[r²SCAN+rVV10] Ru(0001) with one hcp-bound O atom per four top-layer Ru atoms (2×2 periodicity), surface Ru atom (bonded to 9 Ru, and to F of the adsorbate; 1.2 Å below the adsorbate-free surface's top heavy atom; one of 2 alike) beside intact adsorbed SF4, coverage 0.99 per nm² (remark: at best metastable, as a reacted form is lower; a bond of the surface opens): shortest bond length Ru-Ru = 2.56 Å, longest bond length Ru-Ru = 2.72 Å, bond length Ru-F (to the adsorbate) = 2.30 Å